Calculations on Zn2Mg2S3Te (#156) with PET-OMat-S (machine-learned potential) yield a volume of 24.0 Å³ per atom.

Calculations on AlInP2 (#156) with MACE-MPA-0 (machine-learned potential) yield a formation energy of -0.39 eV per atom.

With PBEsol, we obtain for CaRb2H4 (#139) (-3% biaxial strain in the (110) plane, other dimensions held) a lowest optical phonon at the zone centre (negative if imaginary) of 59.83 cm⁻¹.

With SevenNet-0 (machine-learned potential), we obtain for V3MnLi2O8 (#160) a lowest optical phonon at the zone centre (negative if imaginary) of -175.4 cm⁻¹.

Calculations on CdZnSeTe (#156) with PBEsol+D3(BJ) (remark: doubtful) yield a mean electronic relative permittivity of 8.501 and a long-wavelength refractive index (mean over directions) of 2.916.

Calculations on BeZn2 (Amm2) (+1% biaxial strain in the (100) plane) with PBEsol yield a density of states within about 0.2 eV of the Fermi level of 0.207 states/eV per atom.

Calculations on spinel CdIn2O4 (Fd-3m) (-2% biaxial strain in the (110) plane) with CHGNet 0.3.0 (machine-learned potential) yield an energy relative to the unstrained cell of 5.396 meV/atom and a mean in-plane stress, positive in tension of -3.021 GPa.

Calculations on Ag2Ba3 (#148) (-2% uniaxial strain along [11-20]) with PBEsol yield a volume of 38.6 Å³ per atom.

Calculations on Ga2TeS (#166) with PET-OMat-S (machine-learned potential) yield a lowest optical phonon at the zone centre (negative if imaginary) of 42.08 cm⁻¹.

In experiments on Fe3Al (bcc, CsCl superlattice) at ambient pressure, the ordered moment is 2.14 μB (for Fe, Fe II site). With PBE, we obtain for Fe3Al (triiron aluminide) (#194) (at 12 GPa) a density of states within about 0.2 eV of the Fermi level of 0.814 states/eV per atom, a spin polarisation near the Fermi level of 1.76 %, a largest spin moment on one atom of 2.104 μB and an enthalpy relative to the Fm-3m structure of 37.23 meV/atom.

Calculations on SnSiO4 (#109) with TPSS (remark: doubtful: it includes the strain energy of another functional's geometry) yield a formation energy of -2.15 eV per atom.

With LDA, we obtain for W4SeTe7 (Pm) (remark: doubtful: it includes the strain energy of another functional's geometry) a formation energy of -0.15 eV per atom.